DFT results

reaction Sc(cyclo[C(CH2)CHCHCHCH])(MeCp)* → Sc(MeCp)* + cyclo[C(CH2)CHCHCHCH]* on Al/Sc-terminated Al3Sc(111) | rev-vdW-DF2 (remark: this method puts whole depositions too far uphill) | reaction energy with each species adsorbed separately -0.10 eV
reaction Al(CH3CH(CH2)CH3)I2* → Al(CH3CH(CH2)CH3)I* + I* on Al-terminated θ-CuAl2(001) | rev-vdW-DF2 (remark: this method puts whole depositions too far uphill) | reaction energy with each species adsorbed separately 0.08 eV
N(CH₃)₂ ligand detachment from Ti(N(CH₃)₂)(NH₃)* to give Ti(NH₃)* and N(CH₃)₂* on the N/Ti termination of TiN(100) | r2SCAN+rVV10//rev-vdW-DF2 (remark: this method puts whole depositions too far uphill) | reaction energy with each species adsorbed separately 1.41 eV
dissociation of adsorbed Si₂H₆ into 2 adsorbed SiH₃ on the Si-terminated CoSi₂(111) surface | rev-vdW-DF2 (remark: not checked against measurements; an adsorbed state has a lower form, perhaps behind a barrier) | reaction energy with each species adsorbed separately -1.53 eV
H-transfer step from adsorbed CH₂CHO to the Cu(111) surface, CH₂CHO* → CHCHO* + H* | rev-vdW-DF2 (remark: not checked against measurements) | reaction energy with each species adsorbed separately 0.39 eV
conversion of an adsorbed C6 ring into an adsorbed C6 chain on Ir(111), chain-C6: a chain of bare carbon atoms, ring-C6: a ring of bare carbon atoms | RPBE//rev-vdW-DF2 (remark: not checked against measurements) | reaction energy with each species adsorbed separately -0.14 eV
the reaction SiClI3* → SiClI2* + I* on Si-terminated TiSi(210) (axes b < c < a) | r2SCAN+rVV10//rev-vdW-DF2 (remark: not checked against measurements; an adsorbate has partly split) | reaction energy with each species adsorbed separately -0.86 eV
a-Si₃N₄ surface bearing 4.3 NH₂ groups and 4.3 NH groups per nm², reaction CH3O3S* + H* → MeSO3H at a full inhibitor layer of methanesulfonic acid (bound by MeSO3H + NH2* → CH3SO3* + NH3; 3.4 per nm²), surface cell area 1.16 nm² | r2SCAN+rVV10 (remark: this method missed its lab check on layers' densities and losses; its edge-sharing tetrahedra may be unusually reactive; one patch of a glass that a learned potential made; the slab has a lower form) | reaction energy to the adsorbed products 3.18 eV | reaction energy to the separated products 4.32 eV | E_des of the gaseous product 1.14 eV
reaction SiH₄* + I* → SiH₃* + HI* on Si-terminated tetragonal MoSi₂(112) | r2SCAN+rVV10//rev-vdW-DF2 (remark: not checked against measurements) | reaction energy with each species adsorbed separately 0.73 eV
a-SiO₂ with an OH site density of 4.1 sites/nm², reaction [C6H5O3P]H* + MoCl5 → [C6H5O3P]MoCl4* + HCl at a full inhibitor layer of phenylphosphonic acid (bound by PhPO3H2 + OH* → PC6H6O3* + H2O; 3.4 per nm²), surface cell area 1.45 nm² | HSE06-D3(BJ)//r2SCAN+rVV10 (remark: not checked against measurements; a chelated product may be lower; one patch of a glass that a learned potential made; the slab has a lower form) | energy of the separated products relative to the separated reactants 0.75 eV
the reaction CHCO* → CHC* + O* on Ru(0001) precovered with 11.8 O per nm², 1.02 nm² cell | r2SCAN+rVV10//rev-vdW-DF2 (remark: not checked against measurements; an adsorbed state may be short-lived) | reaction energy with each species adsorbed separately 0.57 eV
the reaction Al(CH3CH(CH2)CH3)2F* → Al(CH3CH(CH2)CH3)2* + F* on Al/Ni-terminated NiAl(110) | r2SCAN+rVV10//rev-vdW-DF2 (remark: this method puts whole depositions too far uphill) | reaction energy with each species adsorbed separately 0.71 eV